DFT results

r²SCAN run on Sb4Se3Te3 in P-1, Se_Te^0 defect (6-fold site), relative to the pure elements, supercell of 30 atoms finished: energy of formation = -0.32 eV
WC run on LiOH, V_Li^0 defect in a sheet, relative to the pure elements, supercell of 24 atoms finished: energy of formation = 5.17 eV
PBEsol+D3(BJ) run on SnSi5N8 in Pm, Sn_i^0 defect, relative to the pure elements, supercell of 28 atoms (remark: doubtful: it includes the strain energy of another functional's geometry) finished: energy of formation = 2.79 eV
PBE+D3(BJ) run on NbWS2Se2 in P3m1, neutral Se vacancy (next to 3 W), 24-atom cell, from the pure elements finished: energy of formation = 3.41 eV